With rSCAN, we obtain for a two-dimensional crystal of InS (indium monosulfide) an average electron effective mass of 0.25 m₀.